Computed values

Crystal  System  Theory  Remark  Result
germanium (Ge)  Mg_Ge, at the measured lattice, charge -1, spin 1/2, about Cs symmetry, nucleus: Ge with 4 Ge at 2.45 Å, 3.89 Å from the atom with the most spin  HSE06 hybrid DFT  not fully relaxed; probably depends on the cell's size; sensitive to the k-mesh  spin-up minus spin-down electron count in the atom's Voronoi cell 0.029 electrons; PAW-sphere s spin population of the atom 0.001 electrons; local p-channel spin population (PAW-sphere projection) 0.018 electrons; d-orbital spin population in the atom's PAW sphere 0.001 electrons
gas-phase ligand exchange between Ga(CH₃)₃ and SiF₄ to form Ga(CH₃)₂F and SiF₃CH₃  -  transition-state theory with Eckart tunneling on ωB97M-V//ωB97X-D3(BJ)  not checked against measurements  log10 rate constant (cm3 molecule-1 s-1, 100 °C, high-P limit) -24.6; log10 rate constant (cm3 molecule-1 s-1, 200 °C, high-P limit) -22.5; log10 rate constant (cm3 molecule-1 s-1, 300 °C, high-P limit) -21.0; log10 rate constant (cm3 molecule-1 s-1, 400 °C, high-P limit) -20.0